crystal & system & method & remark & result \\
\hline
a-InGaZnO₄ & one Kr atom, at one cell's bottleneck, centred 1.62 Å from the nearest atom of the undisturbed glass, closest contact Kr to Zn 2.59 Å, at the transition state & r2SCAN+rVV10 & a learned potential made the glass; bonds of the glass change; a lower path may be missing & harmonic wavenumber ν̃ of the highest-frequency guest mode in a rigid glass matrix 180 1/cm; 2nd highest harmonic frequency of the guest (host atoms fixed) 170 1/cm \\
a-GeS₂ & one CO2 molecule, at one cell's bottleneck, centred 2.52 Å from the nearest atom of the undisturbed glass, closest contact O to S 2.88 Å, at the transition state & r2SCAN+rVV10 & a learned potential made the glass; the barrier is only a lower bound for its path & harmonic wavenumber ν̃ of the highest-frequency guest mode in a rigid glass matrix 2400 1/cm; 2nd highest harmonic frequency of the guest (host atoms fixed) 1350 1/cm; 3rd highest harmonic eigenfrequency of the guest with the glass immobilised 620 1/cm; ω_harm of the guest (4th highest mode, fixed host) 580 1/cm; ω_harm of the guest (5th highest mode, fixed host) 210 1/cm; ω_harm of the guest (6th highest mode, fixed host) 150 1/cm \\
a-TiSi₂O₆ & one CH4 molecule, at one cell's bottleneck, in a ring of 4 Ti, 4 Si and 8 O atoms, centred 1.79 Å from the nearest atom of the undisturbed glass, closest contact H to O 2.20 Å, at the transition state & r2SCAN+rVV10 & a learned potential made the glass; bonds of the glass change & harmonic wavenumber ν̃ of the highest-frequency guest mode in a rigid glass matrix 3260 1/cm; 2nd highest harmonic frequency of the guest (host atoms fixed) 3200 1/cm; 3rd highest harmonic eigenfrequency of the guest with the glass immobilised 3180 1/cm; ω_harm of the guest (4th highest mode, fixed host) 3070 1/cm; ω_harm of the guest (5th highest mode, fixed host) 1600 1/cm; ω_harm of the guest (6th highest mode, fixed host) 1550 1/cm \\
a-GeO₂ & one triplet O2 molecule, at one cell's bottleneck, in a ring of 8 Ge and 8 O atoms, centred 1.44 Å from the nearest atom of the undisturbed glass, closest contact O to O 2.57 Å, at the transition state & r2SCAN+rVV10 & a learned potential made the glass; bonds of the glass change; the search can miss sites where the gas takes an electron or reacts; the barrier is only a lower bound for its path & harmonic wavenumber ν̃ of the highest-frequency guest mode in a rigid glass matrix 1620 1/cm; 2nd highest harmonic frequency of the guest (host atoms fixed) 250 1/cm; 3rd highest harmonic eigenfrequency of the guest with the glass immobilised 200 1/cm; ω_harm of the guest (4th highest mode, fixed host) 190 1/cm; ω_harm of the guest (5th highest mode, fixed host) 120 1/cm \\
amorphous CaMgSi2O6 & one H2O molecule, at one cell's bottleneck, in a ring of 3 Ca, 1 Mg, 2 Si and 6 O atoms, centred 1.14 Å from the nearest atom of the undisturbed glass, closest contact H to O 1.37 Å, at the transition state & r2SCAN+rVV10 & a learned potential made the glass; bonds of the glass change; for the intact gas, which may also react with the glass; a lower path may be missing & harmonic wavenumber ν̃ of the highest-frequency guest mode in a rigid glass matrix 3530 1/cm; 2nd highest harmonic frequency of the guest (host atoms fixed) 2490 1/cm; 3rd highest harmonic eigenfrequency of the guest with the glass immobilised 1640 1/cm; ω_harm of the guest (4th highest mode, fixed host) 1170 1/cm; ω_harm of the guest (5th highest mode, fixed host) 800 1/cm; ω_harm of the guest (6th highest mode, fixed host) 560 1/cm \\
a-ZrSiO₄ & one N2 molecule, at one cell's bottleneck, in a ring of 3 Zr, 4 Si and 7 O atoms, centred 1.59 Å from the nearest atom of the undisturbed glass, closest contact N to O 2.41 Å, at the transition state & r2SCAN+rVV10 & a learned potential made the glass & harmonic wavenumber ν̃ of the highest-frequency guest mode in a rigid glass matrix 2480 1/cm; 2nd highest harmonic frequency of the guest (host atoms fixed) 390 1/cm; 3rd highest harmonic eigenfrequency of the guest with the glass immobilised 300 1/cm; ω_harm of the guest (4th highest mode, fixed host) 210 1/cm; ω_harm of the guest (5th highest mode, fixed host) 150 1/cm \\
a-Nb₂O₅ & one triplet O2 molecule, at one cell's bottleneck, in a ring of 8 Nb and 8 O atoms, centred 1.94 Å from the nearest atom of the undisturbed glass, closest contact O to O 2.37 Å, at the transition state & r2SCAN+rVV10 & a learned potential made the glass; bonds of the glass change; the search can miss sites where the gas takes an electron or reacts; a lower path may be missing & harmonic wavenumber ν̃ of the highest-frequency guest mode in a rigid glass matrix 1610 1/cm; 2nd highest harmonic frequency of the guest (host atoms fixed) 310 1/cm; 3rd highest harmonic eigenfrequency of the guest with the glass immobilised 270 1/cm; ω_harm of the guest (4th highest mode, fixed host) 160 1/cm; ω_harm of the guest (5th highest mode, fixed host) 130 1/cm \\
amorphous Si₄₆N₃₂C₂₆H₂₈ (SiCN:H, [H] = 21 at.%) & one NH3 molecule, at one cell's bottleneck, in a ring of 10 Si, 6 C and 4 N atoms, centred 1.79 Å from the nearest atom of the undisturbed glass, closest contact H to N 1.85 Å, at the transition state & r2SCAN+rVV10 & the glass is a bond-switching model; for the intact gas, which may also react with the glass & ω_harm of the guest (7th highest mode, fixed host) 430 1/cm; ω_harm of the guest (8th highest mode, fixed host) 390 1/cm; ω_harm of the guest (9th highest mode, fixed host) 320 1/cm; ω_harm of the guest (10th highest mode, fixed host) 250 1/cm; ω_harm of the guest (11th highest mode, fixed host) 140 1/cm \\
a-HfAl₂O₅ & one N2 molecule, at one cell's bottleneck, in a ring of 4 Al, 2 Hf and 6 O atoms, centred 1.58 Å from the nearest atom of the undisturbed glass, closest contact N to O 2.06 Å, at the transition state & r2SCAN+rVV10 & a learned potential made the glass; bonds of the glass change; for the intact gas, which may also react with the glass; the gas is partly an ion, which semilocal DFT favours; one of the path's saddles is unconfirmed, so the barrier may be too low; a lower path may be missing & harmonic wavenumber ν̃ of the highest-frequency guest mode in a rigid glass matrix 2260 1/cm; 2nd highest harmonic frequency of the guest (host atoms fixed) 510 1/cm; 3rd highest harmonic eigenfrequency of the guest with the glass immobilised 450 1/cm; ω_harm of the guest (4th highest mode, fixed host) 330 1/cm; ω_harm of the guest (5th highest mode, fixed host) 250 1/cm \\
a-Sc₂O₃ & one Kr atom, at one cell's bottleneck, in a ring of 5 Sc and 5 O atoms, centred 0.7 Å from the nearest atom of the undisturbed glass, closest contact Kr to Sc 2.52 Å, at the transition state & r2SCAN+rVV10 & a learned potential made the glass; bonds of the glass change; counted from a lower form of the glass; one of the path's saddles is unconfirmed, so the barrier may be too low; a lower path may be missing & harmonic wavenumber ν̃ of the highest-frequency guest mode in a rigid glass matrix 240 1/cm; 2nd highest harmonic frequency of the guest (host atoms fixed) 180 1/cm \\
a-Hf₂Si₂O₅N₂ & one triplet O2 molecule, at one cell's bottleneck, in a ring of 2 Hf, 4 Si, 2 N and 4 O atoms, centred 1.84 Å from the nearest atom of the undisturbed glass, closest contact O to O 2.32 Å, at the transition state & r2SCAN+rVV10 & a learned potential made the glass; the search can miss sites where the gas takes an electron or reacts; for the intact gas, which may also react with the glass & harmonic wavenumber ν̃ of the highest-frequency guest mode in a rigid glass matrix 1490 1/cm; 2nd highest harmonic frequency of the guest (host atoms fixed) 370 1/cm; 3rd highest harmonic eigenfrequency of the guest with the glass immobilised 340 1/cm; ω_harm of the guest (4th highest mode, fixed host) 230 1/cm; ω_harm of the guest (5th highest mode, fixed host) 220 1/cm \\
borosilicate glass with an atomic ratio B:Si = 4:15 (modeled as Si₃₀B₈O₇₂) & one CO2 molecule, at one cell's lowest site, centred 2.96 Å from the nearest atom of the undisturbed glass, closest contact O to B 2.79 Å, at rest & r2SCAN+rVV10 & the glass is a bond-switching model & ω_harm of the guest (7th highest mode, fixed host) 80 1/cm; ω_harm of the guest (8th highest mode, fixed host) 60 1/cm; ω_harm of the guest (9th highest mode, fixed host) 40 1/cm \\